When Ac3BiS3 (R3c, #161) is calculated with r²SCAN+rVV10, the K0 is 62 GPa. We ran r²SCAN on NiCu2Au13 (I4/mmm, #139) and found that its average volume per atom is 16.4 A^3/atom. When (COS)3(CO2)14 (P1, #1) is calculated with r²SCAN+rVV10, the magnetic moment per atom is 0.00 μB/atom. When Rb2NpO4 (I4/mmm, #139) is calculated with r²SCAN, the Wulff-averaged surface energy is 0.31 J m⁻², the largest {hkl} Wulff area fraction is 67 % and the elongation of the crystal's equilibrium form is 1. We ran r²SCAN+rVV10 on NaLi7Zn4Ge4Se8S8 (P1, #1) and found that its K0 is 41 GPa. When Ta3Ru (Fm-3m) is calculated with r²SCAN, with faces that a learned potential relaxed and DFT didn't, the E_f (5 nm NP, from slabs relaxed by MLIP, not DFT) is 0.176 eV per atom. When TaNbS4 (Pm, #6) is calculated with r²SCAN+rVV10, the calculated energy band gap is 0.20 eV. When B8 magnesium telluride is calculated with HSE, the E_form is -0.99 eV per atom. Experiment gives MgTe (wurtzite, P63mc) a formation enthalpy of -209.2 kJ/mol (298 K). When Rb2NaRuBr6 (C2/m, #12) is calculated with r²SCAN+rVV10, the E_form is -1.32 eV per atom. We ran r²SCAN on Sr2Cu2ZnO2Te2 (I4/mmm, #139) and found that its E_form is -1.47 eV per atom. When LiB22N22 (P-1, #2) is calculated with r²SCAN+rVV10, the density is 2.33 g cm⁻³, the formation energy ΔEcp relative to the most competing phases is 46 meV atom⁻¹, the E_coh is 6.80 eV per atom and the DOS(EF) is 0.06 per eV per atom. We ran r²SCAN on Lu8Si4O19(O2) (P1) and found that its density is 7.42 g cm⁻³, its formation energy ΔEcp relative to the most competing phases is 61 meV atom⁻¹ and its E_coh is 6.87 eV per atom. We ran r²SCAN+rVV10 on SiB31P32 (R3m) and found that its density is 2.98 g cm⁻³, its formation energy ΔEcp relative to the most competing phases is 45 meV atom⁻¹, its E_coh is 5.34 eV per atom and its DOS(EF) is 0.08 per eV per atom. When Mg7Mn8Sc4O21 (C2/m, #12) is calculated with HSE, the magnetic moment per atom is 0.00 μB/atom. We ran G0W0@r²SCAN on lithium aluminium oxide (LiAlO2) (Fd-3m, #227) and found that its calculated minimum direct band gap (G0W0+SOC) is 10.00 eV and its calculated energy of the minimum direct gap above Eg in G₀W₀ with SO coupling is 0.02 eV. We ran r²SCAN+U on MnScAlO4 (Pnma, #62) and found that its average volume per atom is 11.8 A^3/atom. We ran r²SCAN+rVV10 on Ge2SeS3 (P42/nmc, #137) and found that its density is 3.72 g cm⁻³, its formation energy ΔEcp relative to the most competing phases is 21 meV atom⁻¹ and its E_coh is 3.70 eV per atom. When BaThO3 (Pnma) is calculated with r²SCAN+U ΔSCF, scaled to measurement, the predicted lowest Ce³⁺ 4f → 5d excitation energy is 3.86 eV. When Cr4GaB4 (Pmmn, #59) is calculated with r²SCAN, the calculated energy band gap is 0.00 eV. We ran r²SCAN on Ti2Ge (I4/mmm) and found that its magnetic moment per atom is 0.00 μB/atom. When Ba4Sr5Mn8TiO27 (R-3m) is calculated with r²SCAN, the highest magnetic moment on any atom is 2.40 μB, the magnetization is 0.00 T and the E(lowest non-FM order) − E(FM) is -121 meV per magnetic atom. When the (301) face of K2GaAlSe4 (I-42m, #121) is calculated with r²SCAN, the E_surf is 0.31 J m⁻². When O in dilute solid solution in Y3HfN4 (R-3m, #166) is calculated with r²SCAN, the enthalpy of solution of O substituting for N is -6.54 eV, the enthalpy of solution of O substituting for N at the solubility limit is 0.04 eV and the O_N defect relaxation volume ΔV_rel is -2.0 Å³. When SbSiN (Pca21) is calculated with r²SCAN, the K0 is 31 GPa. When YPd2 (I4/mmm, #139) is calculated with r²SCAN, the modulus of rigidity is 23 GPa and the Young's modulus E is 66 GPa. When trirutile-type magnesium bismuthate is calculated with HSE, the calculated smallest valence-to-conduction band separation at the same k-point is 1.04 eV. As measured, Bi2MgO6 (P42/mnm) has an optical gap of 1.8 eV (diffuse reflectance). We ran the study of a defect (r²SCAN, along one configuration coordinate) on Ni on Cu's site in Cu3AsS4 (I-42m) and found that its defect Huang-Rhys factor S is 3.4 and its width of the acceptor-related luminescence band at room temperature is 0.16 eV. When AuTiRuO6 (P2/m, #10) is calculated with r²SCAN, the density is 7.44 g cm⁻³, the E_coh is 4.91 eV per atom and the DOS(EF) is 0.267 per eV per atom. When TaNi2Te2 (Pnma, #62) is calculated with r²SCAN, the modulus of rigidity is 19 GPa and the Young's modulus E is 48 GPa. When La2ThHfO7 (Cmcm, #63) is calculated with HSE, the calculated energy band gap is 5.12 eV. We ran r²SCAN on the (001) face of Zn9O8F2 (P-4m2, #115) and found that its ionization potential is 7.84 eV. When Li2Mg3ZrO6 (C2/m, #12) is calculated with an optimally tuned hybrid (PBE-based), the short-range HFX fraction αSR (tuned) is 30.5 % and the quadratic spread of the Wannier function used to tune the functional is 0.97 Å².